4H-SiC, point defect Se(C), 4H polytype, 0 charge state, C site with 4 Si neighbors at 1.88–1.90 Å | r²SCAN (remark: such values missed their lab check; the frozen core may make Si's shifts 10 to 20% too large) | mean initial-state Si 2p binding energy shift of 3 atoms at 2.2 Å from the defect centre, relative to the pristine crystal 0.54 eV | Si 2p binding energy shift relative to defect-free bulk in the initial-state approximation (single atom 2.5 Å from the defect centre) -0.59 eV
zircon-type ZrSiO₄, nearest-neighbor v(O)–v(O) pair, defect charge of -2 | r²SCAN (remark: such values missed their lab check; the frozen core may make Si's shifts 10 to 20% too large) | initial-state Si 2p BE shift vs. pristine bulk (one atom at 2.0 Å from the defect center, lower-valued of 2 distinct environments there) -1.22 eV | initial-state Si 2p core-level binding energy shift relative to the pristine crystal for an atom 2.0 Å from the defect center (higher value of 2 inequivalent site types at that distance) -1.10 eV